Relaxed structures from a DFT study of CH3CH2I adsorbed on Ir(111) precovered with 7.8 Cl per nm²

They can include metastable forms and reference structures, such as a clean host or a free molecule. Learned potentials proposed many of the starting structures, and made any amorphous part.

A slab (C2Cl8H5IIr96), relaxed in rev-vdW-DF2 with the first 64 atoms held:
112
Lattice="10.9144 0 0 -5.4572 9.4522 0 0 0 30" pbc="T T F"
Ir 1.364 0.788 6
Ir 4.093 0.788 6
Ir 6.822 0.788 6
Ir 9.55 0.788 6
Ir 0 3.151 6
Ir 2.729 3.151 6
Ir 5.457 3.151 6
Ir 8.186 3.151 6
Ir -1.364 5.514 6
Ir 1.364 5.514 6
Ir 4.093 5.514 6
Ir 6.822 5.514 6
Ir -2.729 7.877 6
Ir 0 7.877 6
Ir 2.729 7.877 6
Ir 5.457 7.877 6
Ir 0 0 8.228
Ir 2.729 0 8.228
Ir 5.457 0 8.228
Ir 8.186 0 8.228
Ir -1.364 2.363 8.228
Ir 1.364 2.363 8.228
Ir 4.093 2.363 8.228
Ir 6.822 2.363 8.228
Ir -2.729 4.726 8.228
Ir 0 4.726 8.228
Ir 2.729 4.726 8.228
Ir 5.457 4.726 8.228
Ir -4.093 7.089 8.228
Ir -1.364 7.089 8.228
Ir 1.364 7.089 8.228
Ir 4.093 7.089 8.228
Ir 0 1.575 10.456
Ir 2.729 1.575 10.456
Ir 5.457 1.575 10.456
Ir 8.186 1.575 10.456
Ir -1.364 3.938 10.456
Ir 1.364 3.938 10.456
Ir 4.093 3.938 10.456
Ir 6.822 3.938 10.456
Ir -2.729 6.301 10.456
Ir 0 6.301 10.456
Ir 2.729 6.301 10.456
Ir 5.457 6.301 10.456
Ir -4.093 8.665 10.456
Ir -1.364 8.665 10.456
Ir 1.364 8.665 10.456
Ir 4.093 8.665 10.456
Ir 1.364 0.788 12.684
Ir 4.093 0.788 12.684
Ir 6.822 0.788 12.684
Ir 9.55 0.788 12.684
Ir 0 3.151 12.684
Ir 2.729 3.151 12.684
Ir 5.457 3.151 12.684
Ir 8.186 3.151 12.684
Ir -1.364 5.514 12.684
Ir 1.364 5.514 12.684
Ir 4.093 5.514 12.684
Ir 6.822 5.514 12.684
Ir -2.729 7.877 12.684
Ir 0 7.877 12.684
Ir 2.729 7.877 12.684
Ir 5.457 7.877 12.684
Ir 2.736 0.013 14.908
Ir 8.193 0.013 14.908
Ir -1.352 2.353 14.899
Ir 1.358 2.352 14.899
Ir 4.105 2.353 14.899
Ir 6.815 2.351 14.899
Ir -2.722 4.739 14.908
Ir 2.735 4.739 14.908
Ir -1.352 7.079 14.898
Ir 1.358 7.077 14.898
Ir 4.106 7.078 14.898
Ir 6.816 7.077 14.899
Ir 0.004 4.706 14.954
Ir 5.462 4.706 14.953
Ir 0.004 9.433 14.952
Ir 5.463 9.433 14.952
Ir 0.011 1.547 17.147
Ir 2.737 1.549 17.063
Ir 5.468 1.547 17.146
Ir 8.194 1.547 17.065
Ir -1.338 3.934 17.079
Ir 1.355 3.935 17.076
Ir 4.119 3.935 17.079
Ir 6.813 3.934 17.076
Ir -2.72 6.274 17.062
Ir 0.009 6.275 17.146
Ir 2.738 6.273 17.061
Ir 5.471 6.273 17.145
Ir -4.102 8.661 17.075
Ir -1.338 8.661 17.079
Ir 1.357 8.661 17.075
Ir 4.12 8.661 17.077
Cl 2.732 3.186 18.982
Cl 8.193 3.179 18.984
Cl -2.723 7.909 18.982
Cl 2.743 7.887 18.971
Cl 0.007 1.323 19.465
Cl 5.453 1.333 19.468
Cl 5.468 6.049 19.458
Cl 0.007 6.057 19.462
H 8.573 0.337 21.258
H 0.905 8.525 21.257
H 7.286 1.314 22.001
C 7.885 0.395 22.114
C 1.495 8.659 22.172
I 2.583 6.777 22.384
H 8.484 0.485 23.03
H 0.827 8.677 23.039

A slab (C2Cl8H5IIr96), relaxed in rev-vdW-DF2 with the first 64 atoms held:
112
Lattice="10.9144 0 0 -5.4572 9.4522 0 0 0 30" pbc="T T F"
Ir 1.364 0.788 6
Ir 4.093 0.788 6
Ir 6.822 0.788 6
Ir 9.55 0.788 6
Ir 0 3.151 6
Ir 2.729 3.151 6
Ir 5.457 3.151 6
Ir 8.186 3.151 6
Ir -1.364 5.514 6
Ir 1.364 5.514 6
Ir 4.093 5.514 6
Ir 6.822 5.514 6
Ir -2.729 7.877 6
Ir 0 7.877 6
Ir 2.729 7.877 6
Ir 5.457 7.877 6
Ir 0 0 8.228
Ir 2.729 0 8.228
Ir 5.457 0 8.228
Ir 8.186 0 8.228
Ir -1.364 2.363 8.228
Ir 1.364 2.363 8.228
Ir 4.093 2.363 8.228
Ir 6.822 2.363 8.228
Ir -2.729 4.726 8.228
Ir 0 4.726 8.228
Ir 2.729 4.726 8.228
Ir 5.457 4.726 8.228
Ir -4.093 7.089 8.228
Ir -1.364 7.089 8.228
Ir 1.364 7.089 8.228
Ir 4.093 7.089 8.228
Ir 0 1.575 10.456
Ir 2.729 1.575 10.456
Ir 5.457 1.575 10.456
Ir 8.186 1.575 10.456
Ir -1.364 3.938 10.456
Ir 1.364 3.938 10.456
Ir 4.093 3.938 10.456
Ir 6.822 3.938 10.456
Ir -2.729 6.301 10.456
Ir 0 6.301 10.456
Ir 2.729 6.301 10.456
Ir 5.457 6.301 10.456
Ir -4.093 8.665 10.456
Ir -1.364 8.665 10.456
Ir 1.364 8.665 10.456
Ir 4.093 8.665 10.456
Ir 1.364 0.788 12.684
Ir 4.093 0.788 12.684
Ir 6.822 0.788 12.684
Ir 9.55 0.788 12.684
Ir 0 3.151 12.684
Ir 2.729 3.151 12.684
Ir 5.457 3.151 12.684
Ir 8.186 3.151 12.684
Ir -1.364 5.514 12.684
Ir 1.364 5.514 12.684
Ir 4.093 5.514 12.684
Ir 6.822 5.514 12.684
Ir -2.729 7.877 12.684
Ir 0 7.877 12.684
Ir 2.729 7.877 12.684
Ir 5.457 7.877 12.684
Ir 2.738 0.012 14.892
Ir 8.185 0.004 14.874
Ir 6.832 2.349 14.946
Ir -1.356 2.369 14.886
Ir 1.363 2.352 14.938
Ir -2.729 4.743 14.897
Ir -0.002 4.713 14.949
Ir 2.735 4.724 14.885
Ir -1.35 7.084 14.89
Ir 1.362 7.077 14.901
Ir 4.098 7.076 14.897
Ir 6.816 7.077 14.885
Ir 0.003 9.432 14.949
Ir 5.465 9.43 14.929
Ir 4.1 2.344 14.96
Ir 5.462 4.698 14.954
Ir -2.727 6.298 17.026
Ir 2.732 6.266 17.029
Ir 4.12 8.639 17.044
Ir 0 1.578 17.089
Ir 8.223 1.564 17.075
Ir 1.365 3.928 17.086
Ir 4.1 3.921 17.1
Ir 6.838 3.938 17.105
Ir -1.375 3.961 17.083
Ir 0.009 6.286 17.147
Ir -4.113 8.663 17.055
Ir -1.333 8.671 17.072
Ir 1.363 8.667 17.079
Ir 2.713 1.553 17.157
Ir 5.487 1.565 17.18
Ir 5.462 6.283 17.151
Cl -2.727 7.883 18.938
Cl 2.707 8.03 19.012
Cl 8.124 4.182 19.149
Cl 2.72 4.495 19.05
Cl 9.731 1.421 19.162
Cl 2.394 1.462 19.479
Cl -0.016 6.252 19.483
Cl 5.454 6.33 19.493
I 5.842 1.193 19.816
H 5.406 3.808 20.16
C 5.252 3.014 20.898
H 4.184 2.857 21.083
H 7.164 3.273 21.899
C 6.097 3.17 22.139
H 5.778 4.093 22.652
H 5.968 2.335 22.843

A slab (C2Cl8H5IIr96), relaxed in rev-vdW-DF2 with the first 64 atoms held:
112
Lattice="10.9144 0 0 -5.4572 9.4522 0 0 0 30" pbc="T T F"
Ir 1.364 0.788 6
Ir 4.093 0.788 6
Ir 6.822 0.788 6
Ir 9.55 0.788 6
Ir 0 3.151 6
Ir 2.729 3.151 6
Ir 5.457 3.151 6
Ir 8.186 3.151 6
Ir -1.364 5.514 6
Ir 1.364 5.514 6
Ir 4.093 5.514 6
Ir 6.822 5.514 6
Ir -2.729 7.877 6
Ir 0 7.877 6
Ir 2.729 7.877 6
Ir 5.457 7.877 6
Ir 0 0 8.228
Ir 2.729 0 8.228
Ir 5.457 0 8.228
Ir 8.186 0 8.228
Ir -1.364 2.363 8.228
Ir 1.364 2.363 8.228
Ir 4.093 2.363 8.228
Ir 6.822 2.363 8.228
Ir -2.729 4.726 8.228
Ir 0 4.726 8.228
Ir 2.729 4.726 8.228
Ir 5.457 4.726 8.228
Ir -4.093 7.089 8.228
Ir -1.364 7.089 8.228
Ir 1.364 7.089 8.228
Ir 4.093 7.089 8.228
Ir 0 1.575 10.456
Ir 2.729 1.575 10.456
Ir 5.457 1.575 10.456
Ir 8.186 1.575 10.456
Ir -1.364 3.938 10.456
Ir 1.364 3.938 10.456
Ir 4.093 3.938 10.456
Ir 6.822 3.938 10.456
Ir -2.729 6.301 10.456
Ir 0 6.301 10.456
Ir 2.729 6.301 10.456
Ir 5.457 6.301 10.456
Ir -4.093 8.665 10.456
Ir -1.364 8.665 10.456
Ir 1.364 8.665 10.456
Ir 4.093 8.665 10.456
Ir 1.364 0.788 12.684
Ir 4.093 0.788 12.684
Ir 6.822 0.788 12.684
Ir 9.55 0.788 12.684
Ir 0 3.151 12.684
Ir 2.729 3.151 12.684
Ir 5.457 3.151 12.684
Ir 8.186 3.151 12.684
Ir -1.364 5.514 12.684
Ir 1.364 5.514 12.684
Ir 4.093 5.514 12.684
Ir 6.822 5.514 12.684
Ir -2.729 7.877 12.684
Ir 0 7.877 12.684
Ir 2.729 7.877 12.684
Ir 5.457 7.877 12.684
Ir 2.736 0.011 14.898
Ir 8.188 0.001 14.866
Ir -1.35 2.361 14.898
Ir 6.818 2.359 14.904
Ir -2.726 4.743 14.899
Ir -0.004 4.708 14.948
Ir 2.732 4.715 14.873
Ir -1.347 7.083 14.888
Ir 1.366 7.074 14.908
Ir 4.098 7.076 14.906
Ir 6.812 7.082 14.887
Ir 5.461 9.435 14.944
Ir 1.363 2.345 14.951
Ir 4.098 2.345 14.953
Ir 5.464 4.706 14.951
Ir 0.003 9.431 14.951
Ir 8.194 1.56 17.024
Ir -2.725 6.299 17.028
Ir 2.734 6.255 17.03
Ir -0.025 1.566 17.127
Ir -1.374 3.946 17.089
Ir 1.362 3.924 17.082
Ir 4.106 3.92 17.09
Ir 6.843 3.941 17.097
Ir 0.012 6.288 17.144
Ir -4.115 8.665 17.062
Ir -1.329 8.666 17.071
Ir 1.377 8.664 17.086
Ir 4.101 8.664 17.07
Ir 2.728 1.559 17.166
Ir 5.49 1.569 17.166
Ir 5.461 6.289 17.151
Cl -2.727 7.88 18.939
Cl 2.722 4.603 19.017
Cl 8.198 4.045 19.137
Cl 2.759 8.256 19.072
Cl -0.519 1.482 19.397
Cl 2.639 1.504 19.485
Cl -0.001 6.279 19.477
Cl 5.467 6.329 19.489
I 5.975 1.252 19.798
H 5.487 3.858 20.164
C 5.363 3.054 20.898
H 4.302 2.876 21.098
H 7.285 3.336 21.878
C 6.222 3.216 22.129
H 5.896 4.131 22.651
H 6.114 2.376 22.829

A slab (C2Cl8H5IIr96), relaxed in rev-vdW-DF2 with the first 64 atoms held:
112
Lattice="10.9144 0 0 -5.4572 9.4522 0 0 0 30" pbc="T T F"
Ir 1.364 0.788 6
Ir 4.093 0.788 6
Ir 6.822 0.788 6
Ir 9.55 0.788 6
Ir 0 3.151 6
Ir 2.729 3.151 6
Ir 5.457 3.151 6
Ir 8.186 3.151 6
Ir -1.364 5.514 6
Ir 1.364 5.514 6
Ir 4.093 5.514 6
Ir 6.822 5.514 6
Ir -2.729 7.877 6
Ir 0 7.877 6
Ir 2.729 7.877 6
Ir 5.457 7.877 6
Ir 0 0 8.228
Ir 2.729 0 8.228
Ir 5.457 0 8.228
Ir 8.186 0 8.228
Ir -1.364 2.363 8.228
Ir 1.364 2.363 8.228
Ir 4.093 2.363 8.228
Ir 6.822 2.363 8.228
Ir -2.729 4.726 8.228
Ir 0 4.726 8.228
Ir 2.729 4.726 8.228
Ir 5.457 4.726 8.228
Ir -4.093 7.089 8.228
Ir -1.364 7.089 8.228
Ir 1.364 7.089 8.228
Ir 4.093 7.089 8.228
Ir 0 1.575 10.456
Ir 2.729 1.575 10.456
Ir 5.457 1.575 10.456
Ir 8.186 1.575 10.456
Ir -1.364 3.938 10.456
Ir 1.364 3.938 10.456
Ir 4.093 3.938 10.456
Ir 6.822 3.938 10.456
Ir -2.729 6.301 10.456
Ir 0 6.301 10.456
Ir 2.729 6.301 10.456
Ir 5.457 6.301 10.456
Ir -4.093 8.665 10.456
Ir -1.364 8.665 10.456
Ir 1.364 8.665 10.456
Ir 4.093 8.665 10.456
Ir 1.364 0.788 12.684
Ir 4.093 0.788 12.684
Ir 6.822 0.788 12.684
Ir 9.55 0.788 12.684
Ir 0 3.151 12.684
Ir 2.729 3.151 12.684
Ir 5.457 3.151 12.684
Ir 8.186 3.151 12.684
Ir -1.364 5.514 12.684
Ir 1.364 5.514 12.684
Ir 4.093 5.514 12.684
Ir 6.822 5.514 12.684
Ir -2.729 7.877 12.684
Ir 0 7.877 12.684
Ir 2.729 7.877 12.684
Ir 5.457 7.877 12.684
Ir 0.01 0.005 14.872
Ir 5.458 0.011 14.891
Ir 1.365 2.349 14.95
Ir -1.363 2.369 14.886
Ir 6.833 2.352 14.938
Ir -2.72 4.714 14.946
Ir 0.011 4.741 14.899
Ir 5.462 4.726 14.887
Ir -4.081 7.078 14.9
Ir -1.367 7.084 14.89
Ir 1.378 7.076 14.883
Ir 4.097 7.077 14.897
Ir -2.725 9.432 14.949
Ir 2.729 9.429 14.93
Ir 4.097 2.344 14.963
Ir 2.733 4.697 14.955
Ir 0.012 6.298 17.024
Ir 5.472 6.268 17.032
Ir 4.083 8.641 17.041
Ir -0.015 1.567 17.077
Ir 8.206 1.577 17.087
Ir 1.366 3.937 17.108
Ir 4.106 3.925 17.102
Ir 6.837 3.928 17.084
Ir -1.341 3.958 17.083
Ir 2.745 6.28 17.147
Ir -4.073 8.667 17.076
Ir -1.379 8.672 17.07
Ir 1.404 8.658 17.059
Ir 5.496 1.548 17.152
Ir 2.717 1.566 17.186
Ir -2.713 6.287 17.153
Cl 0.013 7.878 18.939
Cl 5.493 8.006 18.999
Cl 0.059 4.188 19.142
Cl 5.475 4.473 19.063
Cl 9.404 1.402 19.157
Cl 5.837 1.454 19.467
Cl -2.692 6.251 19.488
Cl 2.751 6.322 19.489
I 2.403 1.167 19.832
H 3.081 3.736 20.17
C 2.751 3.041 20.948
H 1.739 3.304 21.276
H 4.724 2.549 21.705
C 3.734 2.845 22.074
H 3.841 3.811 22.597
H 3.388 2.106 22.808

A slab (C2Cl8H5IIr96), relaxed in rev-vdW-DF2 with the first 64 atoms held:
112
Lattice="10.9144 0 0 -5.4572 9.4522 0 0 0 30" pbc="T T F"
Ir 1.364 0.788 6
Ir 4.093 0.788 6
Ir 6.822 0.788 6
Ir 9.55 0.788 6
Ir 0 3.151 6
Ir 2.729 3.151 6
Ir 5.457 3.151 6
Ir 8.186 3.151 6
Ir -1.364 5.514 6
Ir 1.364 5.514 6
Ir 4.093 5.514 6
Ir 6.822 5.514 6
Ir -2.729 7.877 6
Ir 0 7.877 6
Ir 2.729 7.877 6
Ir 5.457 7.877 6
Ir 0 0 8.228
Ir 2.729 0 8.228
Ir 5.457 0 8.228
Ir 8.186 0 8.228
Ir -1.364 2.363 8.228
Ir 1.364 2.363 8.228
Ir 4.093 2.363 8.228
Ir 6.822 2.363 8.228
Ir -2.729 4.726 8.228
Ir 0 4.726 8.228
Ir 2.729 4.726 8.228
Ir 5.457 4.726 8.228
Ir -4.093 7.089 8.228
Ir -1.364 7.089 8.228
Ir 1.364 7.089 8.228
Ir 4.093 7.089 8.228
Ir 0 1.575 10.456
Ir 2.729 1.575 10.456
Ir 5.457 1.575 10.456
Ir 8.186 1.575 10.456
Ir -1.364 3.938 10.456
Ir 1.364 3.938 10.456
Ir 4.093 3.938 10.456
Ir 6.822 3.938 10.456
Ir -2.729 6.301 10.456
Ir 0 6.301 10.456
Ir 2.729 6.301 10.456
Ir 5.457 6.301 10.456
Ir -4.093 8.665 10.456
Ir -1.364 8.665 10.456
Ir 1.364 8.665 10.456
Ir 4.093 8.665 10.456
Ir 1.364 0.788 12.684
Ir 4.093 0.788 12.684
Ir 6.822 0.788 12.684
Ir 9.55 0.788 12.684
Ir 0 3.151 12.684
Ir 2.729 3.151 12.684
Ir 5.457 3.151 12.684
Ir 8.186 3.151 12.684
Ir -1.364 5.514 12.684
Ir 1.364 5.514 12.684
Ir 4.093 5.514 12.684
Ir 6.822 5.514 12.684
Ir -2.729 7.877 12.684
Ir 0 7.877 12.684
Ir 2.729 7.877 12.684
Ir 5.457 7.877 12.684
Ir 2.736 0.013 14.908
Ir 8.193 0.012 14.905
Ir -1.352 2.353 14.899
Ir 1.358 2.352 14.899
Ir 4.106 2.353 14.899
Ir 6.816 2.351 14.899
Ir -2.721 4.74 14.909
Ir 2.736 4.74 14.907
Ir -1.352 7.079 14.899
Ir 1.359 7.079 14.898
Ir 4.106 7.08 14.898
Ir 6.816 7.077 14.899
Ir 0.005 4.706 14.953
Ir 5.462 4.707 14.954
Ir 0.004 9.434 14.953
Ir 5.462 9.433 14.954
Ir 0.013 1.548 17.148
Ir 2.737 1.548 17.063
Ir 5.467 1.548 17.147
Ir 8.195 1.551 17.062
Ir -1.337 3.935 17.081
Ir 1.356 3.936 17.076
Ir 4.119 3.936 17.078
Ir 6.811 3.936 17.077
Ir -2.72 6.273 17.066
Ir 0.014 6.276 17.141
Ir 2.738 6.276 17.061
Ir 5.467 6.276 17.145
Ir -4.101 8.661 17.076
Ir -1.338 8.662 17.078
Ir 1.357 8.664 17.074
Ir 4.119 8.664 17.078
Cl 8.186 3.147 18.97
Cl 2.735 3.187 18.986
Cl -2.723 7.895 18.981
Cl 2.737 7.921 18.981
Cl 0.016 1.324 19.471
Cl 5.46 1.327 19.464
Cl 0.029 6.083 19.458
Cl 5.44 6.06 19.462
H -0.567 3.677 21.13
I -2.709 5.018 21.984
C -0.833 3.913 22.166
H 0.464 5.644 22.344
H -1.114 2.996 22.696
H 1.155 4.112 22.927
C 0.232 4.714 22.879
H -0.064 4.967 23.906

A slab (Cl8Ir96), relaxed in rev-vdW-DF2 with the first 64 atoms held:
104
Lattice="10.9144 0 0 -5.4572 9.4522 0 0 0 30" pbc="T T F"
Ir 1.364 0.788 6
Ir 4.093 0.788 6
Ir 6.822 0.788 6
Ir 9.55 0.788 6
Ir 0 3.151 6
Ir 2.729 3.151 6
Ir 5.457 3.151 6
Ir 8.186 3.151 6
Ir -1.364 5.514 6
Ir 1.364 5.514 6
Ir 4.093 5.514 6
Ir 6.822 5.514 6
Ir -2.729 7.877 6
Ir 0 7.877 6
Ir 2.729 7.877 6
Ir 5.457 7.877 6
Ir 0 0 8.228
Ir 2.729 0 8.228
Ir 5.457 0 8.228
Ir 8.186 0 8.228
Ir -1.364 2.363 8.228
Ir 1.364 2.363 8.228
Ir 4.093 2.363 8.228
Ir 6.822 2.363 8.228
Ir -2.729 4.726 8.228
Ir 0 4.726 8.228
Ir 2.729 4.726 8.228
Ir 5.457 4.726 8.228
Ir -4.093 7.089 8.228
Ir -1.364 7.089 8.228
Ir 1.364 7.089 8.228
Ir 4.093 7.089 8.228
Ir 0 1.575 10.456
Ir 2.729 1.575 10.456
Ir 5.457 1.575 10.456
Ir 8.186 1.575 10.456
Ir -1.364 3.938 10.456
Ir 1.364 3.938 10.456
Ir 4.093 3.938 10.456
Ir 6.822 3.938 10.456
Ir -2.729 6.301 10.456
Ir 0 6.301 10.456
Ir 2.729 6.301 10.456
Ir 5.457 6.301 10.456
Ir -4.093 8.665 10.456
Ir -1.364 8.665 10.456
Ir 1.364 8.665 10.456
Ir 4.093 8.665 10.456
Ir 1.364 0.788 12.684
Ir 4.093 0.788 12.684
Ir 6.822 0.788 12.684
Ir 9.55 0.788 12.684
Ir 0 3.151 12.684
Ir 2.729 3.151 12.684
Ir 5.457 3.151 12.684
Ir 8.186 3.151 12.684
Ir -1.364 5.514 12.684
Ir 1.364 5.514 12.684
Ir 4.093 5.514 12.684
Ir 6.822 5.514 12.684
Ir -2.729 7.877 12.684
Ir 0 7.877 12.684
Ir 2.729 7.877 12.684
Ir 5.457 7.877 12.684
Ir 8.193 0.013 14.911
Ir -1.341 2.349 14.905
Ir 1.376 2.341 14.948
Ir 6.812 2.349 14.903
Ir 4.098 2.365 14.885
Ir -2.72 4.736 14.905
Ir -0.004 4.705 14.946
Ir 2.731 4.727 14.858
Ir 5.475 4.717 14.939
Ir -1.346 7.08 14.89
Ir 1.371 7.077 14.924
Ir 4.099 7.084 14.925
Ir 6.81 7.081 14.896
Ir -2.724 9.447 14.882
Ir 0.009 9.427 14.945
Ir 5.462 9.434 14.96
Ir 2.734 6.26 17.045
Ir 2.763 1.572 17.09
Ir 5.46 1.575 17.106
Ir 8.184 1.564 17.057
Ir -1.338 3.939 17.08
Ir 1.377 3.92 17.081
Ir 4.102 3.943 17.052
Ir 6.813 3.937 17.075
Ir -2.721 6.269 17.057
Ir 0.013 6.282 17.149
Ir -1.325 8.631 17.05
Ir -4.106 8.66 17.075
Ir 1.381 8.672 17.113
Ir 4.092 8.669 17.109
Ir 0.03 1.556 17.154
Ir 5.466 6.287 17.154
Cl 8.155 3.175 19.005
Cl 2.706 4.609 19.021
Cl -2.744 7.877 18.954
Cl 2.726 8.562 19.139
Cl 4.174 1.505 19.159
Cl 0.181 1.506 19.466
Cl -0.048 6.214 19.471
Cl 5.492 6.204 19.474
